First-principles data

r2SCAN meta-GGA predicts that BaAu11Si (C2/m) has a ΔEf of -0.21 eV atom⁻¹. r2SCAN meta-GGA predicts that Rb2YNpO6 (Fm-3m) has an elastic stiffness C11 of 230 GPa, an elastic stiffness C12 of 54.2 GPa and an elastic stiffness C44 of 52.3 GPa. r2SCAN meta-GGA predicts that Li2Nb4O11 (C2/c) has an elastic stiffness C44 of 85.1 GPa, an elastic stiffness C55 of 87.6 GPa, an elastic stiffness C66 of 19.9 GPa, an elastic stiffness C15 of 4.1 GPa, an elastic stiffness C25 of -15.3 GPa and an elastic stiffness C35 of 1.3 GPa. r2SCAN meta-GGA gives NbO2 (C2) an elastic shear modulus of 66.2 GPa, a modulus of elasticity of 173 GPa, a negative ratio of transverse to axial strain of 0.31, a crystal density of 5.36 g cm⁻³, a bulk modulus (K) of 146 GPa and a universal anisotropic index of 0.61. When NbO2 (tetragonal, I41/a) is measured, the shear modulus is 97.19 GPa (296 K, Hill average from single-crystal constants, ultrasonic pulse), the Poisson's ratio is 0.318 (298 K, Hill average from single-crystal constants, ultrasonic pulse), the density is 5.9 g/cm³ (theoretical density) and the bulk modulus is 235.8 GPa (298 K, adiabatic, Hill average from single-crystal constants, ultrasonic pulse). r2SCAN meta-GGA predicts that Pd5Zn (Cmmm) has a closest Pd–Zn contact distance of 2.70 Å and a NN Pd–Pd separation of 2.71 Å. r²SCAN+rVV10 gives C8H11N3O4Zn (P-1) a me* of 15.00 m_e. GW (G0W0@r²SCAN) gives cubic RbPbCl3 a calculated energy band gap of 3.85 eV. r2SCAN meta-GGA predicts that Pd4BiAs (C2/c) has an average QTAIM atomic volume of Pd of 17.0 Å3, an average QTAIM atomic volume of Bi of 21.8 Å3 and an average QTAIM atomic volume of As of 15.7 Å3. r²SCAN+U gives Rb3U2PuO9 (P3m1) a net magnetic moment μ of 0.00 μB/atom. r2SCAN meta-GGA gives Sc3Ru3SiSb2 (P-62m) a N(EF) including spin-orbit coupling of 0.29 per eV per atom. r2SCAN meta-GGA predicts that Sr2Pt4ZnIn3 (P-4m2) has a CIELAB lightness of 83, a CIELAB red-green coordinate a* of 1, a color parameter b* of 13 and a chroma (C*ab) of 13. r²SCAN+rVV10 shifted to the HSE06 gap gives Tl3Sm2DyS6 (C2/m) an index of refraction along b at a wavelength of 589 nm of 2.76, a refractive index at 589 nm for light polarized along a of 2.76 and a refractive index n for 589 nm light polarised normal to (001) of 2.83.